Computed values

Within MACE-MPA-0 (machine-learned potential), Fe3Co3NiPt [C2/m] is found to have a mean atomic volume of 12.1 Å³/atom.

The (110) surface of Ta5Pd [P4/mmm] (7.0 Å film) was studied in HSE06, where its DOS within ~0.2 eV of EF equals 0.871 states/eV per atom.

Within OFR2, Ru substituting for Si (site 1 of 3) in HP2-SiS2 [P21/c] (1 in 12) (remark: doubtful: it includes the strain energy of another functional's geometry) is found to have an energy of substitution of 2.46 eV.

A two-dimensional structure of ordered Sb2S0.5Te2.5 [C2/m] (1L) was studied in LDA, where its CBM depth below vacuum equals 4.59 eV.

Within r2SCAN, Ag4Cu3Ni2 [C2/m] is found to have an average distance from Cu to its 8 nearest neighbors of 2.480 Å and an average distance from Ni to its 8 nearest neighbors of 2.564 Å.

The (10-10) face of Zr3Co2PtAl3 [P-62m] (film thickness 18.0 Å) was studied in HSE03 (remark: doubtful: it includes the strain energy of another functional's geometry), where its specific surface energy equals 2.21 J m⁻².

Within PBEsol, the (010) face of Cs2PbSbH [P21/m] (film thickness 11.6 Å) is found to have a specific surface energy of 0.32 J m⁻².

The Cl(O) defect in UOTe [P4/nmm] (on 1 of 8 sublattice sites) was studied in HSE03, where its total magnetic moment per cell equals 17 μ_B and its largest local magnetic moment (spin contribution) equals 1.783 μ_B.

The (100) face of Cr8N [P42/mnm] (film thickness 16.5 Å) was studied in PBEsol, where its specific surface energy equals 3.32 J m⁻².

The (110) surface of Y2HfN3 [I4/mmm] (9.5 Å film) was studied in HSE06 (remark: doubtful), where its work function equals 1.52 eV.

Within r2SCAN+SOC, the (110) face of RbK2P [Fm-3m] (film thickness 16.8 Å) is found to have a specific surface energy of 0.32 J m⁻².

The neutral V(Si) defect (5-fold site) in La2Ir4GaSi3 [P-4m2] (30-atom cell, μi = μi(pure element)) was studied in BLYP (remark: doubtful: it includes the strain energy of another functional's geometry), where its defect formation energy equals 2.52 eV.